Calculated properties

Q: What does PET-MAD-S 1.6 (machine-learned potential) give for IrRh<sub>3</sub> [I4/mmm]?
A: The formation energy is -0.01 eV/atom.